Q: What does a mean-field microkinetic model on optB88-vdW//rev-vdW-DF2 (worse than guessing on published processes) give for thermal ALD of ruthenium films on Ru(0001) from Ru(CO)5, with CH3CH2OH as the second reactant (doses: 10 Pa for 2 s then 100 Pa for 10 s, with 5 s purges) (remark: this model missed its lab check; the model has no sink for the precursor's carbon, so any that stays limits growth; unlimited, CVD-like growth from an endless supply of gas, with solid C favoured; the cycles swing, perhaps falsely, and their mean is taken)?
A: The net per-cycle Ru growth at 200 °C is 1400 atoms/nm².